Computed values

[r2SCAN+D3(BJ)] C₁₄H₁₄N₄O₆ (P1̄, #2), +2.4% uniaxial strain along [010]: theoretical lowest direct bandgap = 2.248 eV
[EAM (force field)] AgTi (Pm3̄m, #221): C11 = 121.7 GPa, C12 = 125.7 GPa, C44 = 70.57 GPa